Simulation summary

Crystal  Symmetry  Theory  ΔH_f [eV/atom]  expt.
Hf₂Ag  I4/mmm  DFT-r2SCAN  -0.1  -
Er₃RhZn₂  P3̄m1  DFT-r2SCAN  -0.6  -
Ba₂GdNbO₆ double perovskite  I4/m  DFT-r2SCAN  -3.3  -
MgBeSe₂  I4̄2d  r²SCAN+rVV10  -1.2  -
LuScO₃  P6₃cm  DFT-r2SCAN  -3.8  -
FePt₂  I4/mmm  r²SCAN+rVV10  -0.3  -
LaAs₂  P2₁/c  r²SCAN+rVV10  -1.3  -
Pb₃GeTe₄  P4/mmm  r²SCAN+rVV10  -0.3  -
Sc₉Cd₃O₂  P3̄m1  DFT-r2SCAN  -1.1  -
stannite-type Cu₂MgSnSe₄  -  DFT-HSE06  -0.7  -
CaAl2O4  Fd-3m  DFT-r2SCAN  -3.2  CaAl2O4 (P21/c): formation enthalpy = -2321.3 kJ/mol (298 K)
Cu2SiTe3  Imm2  DFT-r2SCAN  -0.1  -
LaCuTe2  P21/c  DFT-r2SCAN  -1.2  -
V6C5  P3112  DFT-r2SCAN  -0.7  -
AlSbCl₈  Cmcm  r²SCAN+rVV10  -1.3  -
TaMo₂C₂  R3̄m  DFT-r2SCAN  -0.3  -
Y₃SbO₇  Cmcm  DFT-HSE06  -3.1  -
Pb₃SnO₈  Immm  DFT-r2SCAN  -1.2  -
Sr2YNbO6  P21/c  DFT-r2SCAN  -3.4  -
LuCuGe  P-6m2  DFT-r2SCAN  -0.6  -
Ta3Mn2  P4/mmm  DFT-r2SCAN  -0.1  -
Ba₅Ir₆O₁₈  Im3̄  DFT-r2SCAN  -1.6  -
YMn₄Ga₄Al₄  I4/mmm  DFT-r2SCAN  -0.3  -
TmMn₆Si₆  P6/mmm  DFT-r2SCAN  -0.4  -
SrMgCrF7  P21/c  r²SCAN+U  -3.6  -
Ho₂NiMnO₆  P2₁/c  r²SCAN+U  -2.9  -
monoclinic MnSb₂S₄  -  r²SCAN+rVV10  -0.5  -
Ba2ZnN2  I4/mmm  DFT-r2SCAN  -0.6  -
Y3TaO7  C2221  DFT-r2SCAN  -3.7  -
MgHg₂Te₃  Cc  r²SCANh  -0.5  -
Ba₂LaTaO₆  C2/m  DFT-HSE06  -3.2  -
Sr₃MgIn  Cmcm  r²SCAN+rVV10  -0.3  -